TlAlCrF₇ (space group P1̄) / r2SCAN+rVV10 / bulk modulus 51 GPa
NaOH (space group P2₁/c) / r2SCAN+rVV10 / bulk modulus 42 GPa
Zr₂SnS₆ (space group P3̄1m) / r2SCAN+rVV10 / bulk modulus 35 GPa
rock-salt HoS / r²SCAN / bulk modulus 108 GPa
CaPbTi₂O₆ (space group P4mm) / r²SCAN / bulk modulus 85 GPa
LuAu₂Al (space group Fm3̄m) / r²SCAN / bulk modulus 121 GPa
NaCrTiO4 (space group P2/m) / r²SCAN / bulk modulus 89 GPa
scheelite-type CaZnF₄ / r²SCAN / bulk modulus 78 GPa